Computed values

A surface W atom (bonded to H and 10 W; level with the adsorbate-free surface's top heavy atom; one of 2 alike) beside the adsorbed product of the step C5H5* → C5H4* + H* (earlier: Cp is adsorbed alone) on pristine tungsten (110) substrate (surface coverage 0.88 nm⁻²) was studied in RPBE ΔSCF on r²SCAN+rVV10 geometries (remark: its lab check passed, but had no case like this; the product may have lower forms), where its W 4f7/2 BE (vs. EF, one-point calibration to experiment) equals 31.20 eV and its W 4f7/2 core-level shift with respect to the substrate line equals -0.19 eV.
A W atom (in CH3Cl3W; bonded to C and 3 Cl, and to O of the surface) of the adsorbed product of the step O-WCl4* + AlMe3 → O-WMeCl3* + AlMe2Cl (earlier: WCl5 binds at O-H and loses Cl as HCl) on hydroxylated α-cristobalite SiO2(101) (single silanols, 4.9 OH/nm²) (surface coverage 0.61 nm⁻²) was studied in HSE06 ΔSCF on r²SCAN+rVV10 geometries (remark: its lab check passed, but had no case like this; its calibration, in a metal, may not carry over; the product may have lower forms; about the mean of a spin-split line; less sure for a transition metal in a compound), where its W 4f7/2 core-level binding energy (CLBE, from the surface's pre-adsorption vacuum level, aligned to one measured peak) equals 40.82 eV.
A W atom (bonded to 1 F at 2.20 Å and 7 W at 2.60 to 3.28 Å; bonded to the added F; in the electrode's outer plane that the polarization points towards) at F on O's site (2.1 Å into the orthorhombic Hf0.5Zr0.5O2 from the electrode's outer plane that the polarization points towards) in a stack of orthorhombic Hf0.5Zr0.5O2 MIM structure with W(001) electrodes was studied in r²SCAN ΔSCF (remark: atoms' shifts narrowly missed their lab check; one small model of the interface), where its Fermi-level-referenced W 4f7/2 binding energy (calibrated with one measured line) equals 30.80 eV and its W 4f core-level shift relative to the mean binding energy inside the defect-free electrode equals -0.16 eV.